We ran HSE on Co on Sn's site in rutile SnO2 (space group P42/mnm) (charge +1, spin 1, about C2v symmetry, nucleus: Sn with 6 O at 2.04 to 2.13 Å, 3.58 Å from the atom with the most spin, mean of 2 alike) (remark: the ground state is unsure; the isotropic part lacks core polarization) and found that its A(¹¹⁹Sn) principal value (smallest in magnitude) is -6.46 MHz, its intermediate-magnitude principal component of the tin-119 hyperfine interaction is -8.15 MHz and its largest-magnitude principal value of the ¹¹⁹Sn hyperfine tensor is -8.77 MHz.